compound; symmetry; system; functional; remark; result
Cs2AuI; P4/mmm, no. 123; -; BEEF-vdW; without LO-TO splitting; highest-frequency Γ mode without LO–TO splitting 65 1/cm
Nb2Ni3Co; R-3m, no. 166; at 2.5 GPa; r2SCAN; -; N(E) within ~0.2 eV of E_F 1.467 states/eV per atom